DFT (r2SCAN) gives Mn3Sb (space group Cmcm) a ρ of 6.59 g/cm³, a decomposition energy ΔE_d (compound minus competing phases) of -6 meV per atom, a cohesive energy per atom of 3.19 eV/atom and a DOS at the Fermi level of 0.58 per eV per atom. DFT (PBE) gives Li4BaTe3 (space group R-3m) a ρ of 4.01 g/cm³, a decomposition energy ΔE_d (compound minus competing phases) of 12 meV per atom and a cohesive energy per atom of 3.17 eV/atom.